individual Re atom on the (111) surface of Al; RPBE (remark: the same calculation in r2SCAN+rVV10 missed its lab check on metal adatoms; the adatom is metastable, as it's lower once it enters or rearranges the surface; functionals disagree on its spin); adatom adsorption energy, E_ads = E(slab+atom) − E(slab) − E(atom) -3.848 eV
individual Ge atom on the (100) surface of Pd; RPBE (remark: not checked against measurements; the slab's magnetism may be an artefact); adatom adsorption energy, E_ads = E(slab+atom) − E(slab) − E(atom) -5.274 eV
Na/1T-PtSe2 monolayer (single adatom); rev-vdW-DF2 (remark: the same calculation in r2SCAN+rVV10 missed its lab check on metal adatoms); adatom adsorption energy, E_ads = E(slab+atom) − E(slab) − E(atom) -1.635 eV
individual F atom on the (100) surface of Au; GGA-PBEsol (remark: not checked against measurements); adatom adsorption energy, E_ads = E(slab+atom) − E(slab) − E(atom) -3.375 eV
isolated Ge adatom on fully H-terminated diamond(111), one H per top C atom; GGA-PBEsol (remark: not checked against measurements); adatom adsorption energy, E_ads = E(slab+atom) − E(slab) − E(atom) -0.474 eV
individual B atom on the (111) surface of Rh; r²SCAN+rVV10 (remark: not checked against measurements; the slab's magnetism may be an artefact); adatom adsorption energy, E_ads = E(slab+atom) − E(slab) − E(atom) -6.593 eV
a single B adatom on monolayer 1T-SnS2; HSE06+D3(BJ)//r²SCAN+rVV10 (remark: not checked against measurements; may depend on the cell and k-mesh); adatom adsorption energy, E_ads = E(slab+atom) − E(slab) − E(atom) -5.104 eV
isolated W adatom on Ir(111) under 1.5% biaxial tensile strain; r²SCAN+rVV10 (remark: this method missed its lab check on metal adatoms; the program warned about an electronic state); adatom adsorption energy, E_ads = E(slab+atom) − E(slab) − E(atom) -6.940 eV
isolated W adatom on Ru(0001) with 25% Ti in the top layer; RPBE (remark: the same calculation in r2SCAN+rVV10 missed its lab check on metal adatoms; the added element's arrangement is assumed); adatom adsorption energy, E_ads = E(slab+atom) − E(slab) − E(atom) -6.817 eV
isolated Ir adatom on strained Pt(111) (in-plane ε_xx = ε_yy = −3%); GGA-PBEsol (remark: the same calculation in r2SCAN+rVV10 missed its lab check on metal adatoms); adatom adsorption energy, E_ads = E(slab+atom) − E(slab) − E(atom) -5.251 eV
single Co adatom on a clean WC(0001) slab terminated by W; RPBE (remark: the same calculation in r2SCAN+rVV10 missed its lab check on metal adatoms); adatom adsorption energy, E_ads = E(slab+atom) − E(slab) − E(atom) -3.966 eV
a single Ir adatom on bare α-quartz SiO2(0001), closed by siloxane bridges; HSE06+D3(BJ)//r²SCAN+rVV10 (remark: the same calculation in r2SCAN+rVV10 missed its lab check on metal adatoms); adatom adsorption energy, E_ads = E(slab+atom) − E(slab) − E(atom) -0.760 eV